First-principles data

## surface reaction (CH3)2NNH2(ads) → N(CH3)2(ads) + NH2(ads) on CO-covered Ru(0001) (9.8 CO per nm²), 1.02 nm² cell
harmonic transition-state theory on r2SCAN+rVV10//rev-vdW-DF2 results
remark: the same calculation in rev-vdW-DF2 missed its lab check on clean surfaces' barriers; the layer rearranges into a higher form than its reference, and a lower one may exist; any barrier to entering the layer is left out; may be too fast, as any rise to the separated fragments isn't counted
log10(s$_{r}$) at 300 °C, with s$_{r}$ the reactive sticking coefficient without blocking by the layer: -0.6

## surface reaction MoF$_{6}$_ads → MoF$_{5}$_ads + F_ads on Mo(321) with 7.2 × 10¹⁴ cm⁻² of preadsorbed CO, cell cross-section 1.11 nm^2
harmonic transition-state theory on optB88-vdW//rev-vdW-DF2 results
remark: the same calculation in rev-vdW-DF2 missed its lab check on clean surfaces' barriers; the layer rearranges into a higher form than its reference, and a lower one may exist; may be too fast, as any rise to the separated fragments isn't counted
log10(s$_{r}$) at 300 °C, with s$_{r}$ the reactive sticking coefficient without blocking by the layer: 0.0